First-principles data

An O atom (bonded to 2 In and 1 Zn; to 2 In and 2 Zn without the defect; 2.81 Å from the defect) at interstitial H (charge -1; as a hydroxyl; nearest metals In at 2.4 Å, In at 2.7 Å, In at 2.8 Å, In at 2.8 Å and Zn at 3.2 Å) in amorphous In-Zn mixed oxide with a molar In-to-Zn ratio of 5:1 was studied in LAK on r²SCAN geometries (remark: such values missed their lab check; a learned potential made the glass; it may ionize in a larger cell; metals trap two of the electrons, and in HSE06 such forms are almost never as stable as charge +1; includes a lasting rearrangement of the glass), where its oxygen-17 quadrupolar coupling C_Q equals 3.15 MHz.